First-principles data

According to r2SCAN+rVV10//rev-vdW-DF2, the bond scission of adsorbed Zn(C2H5)2F that gives Zn(C2H5)2* and F* on molybdenum (110) (remark: the same calculation in rev-vdW-DF2 missed its lab check; a bond is so stretched that an adsorbate may be little more than its pieces; the path may not begin at the reactant's pose; no saddle was found on the path) has a forward barrier on the proposed reaction coordinate, measured from the adsorbed reactant of 0.00 eV.